Computed values

When the (010) surface of Cu2InAlO4 (space group C2/m) (4.6 Å film) is calculated with DFT (PBE), the ionization potential (IP) is 4.76 eV.
Measurements on CdTe (phase not stated) find an ionisation energy of 5.78 eV (photothreshold). When wurtzite CdTe (11-20) (4.7 Å thick film) is calculated with PBEsol+D3(BJ), the ionization potential (IP) is 5.60 eV.
We ran r²SCAN+rVV10 on an ultrathin sheet of Bi2SSe2 (space group #166) (1 monolayer) and found that its ionization potential (IP) is 6.25 eV.
We ran DFT (PBE) on the (010) surface of BaGa2As2 (space group P21/c) (15.2 Å film) and found that its ionization potential (IP) is 4.10 eV.
When ordered SnSe0.5Te0.5 (11-20) (space group #166) (4.3 Å thick film) is calculated with DFT (PBEsol), the ionization potential (IP) is 4.77 eV.
We ran HSE06@PBE on the (11-20) surface of hexagonal Y2O2S (space group P-3m1) (7.5 Å film) and found that its ionization potential (IP) is 5.30 eV.
When ordered In0.5Al0.5P (11-20) (space group #156) (18.0 Å thick film) is calculated with PW91, the ionization potential (IP) is 5.29 eV.
When the (010) surface of Al6As4SbP (space group Cm) (18.4 Å film) is calculated with HSE06@PBE, the ionization potential (IP) is 5.55 eV.